DFT results

Q: What does TPSS give for Sr3CaRh6Mg2 (R3m) (remark: doubtful: it includes the strain energy of another functional's geometry)?
A: The enthalpy of mixing ΔH_mix from the R-3m end members Ca2Rh3Mg and Sr2Rh3Mg is 4.412 meV atom⁻¹.